Computed values

## Cs$_3$AgO$_2$ in Pnnm, no. 58
r2SCAN+rVV10 results
distance to the next valence band: 0.00 eV

## Mg$_3$MnNi$_8$ in R3m, no. 160
DFT (r2SCAN) results
net magnetic moment: 0.6 μB/atom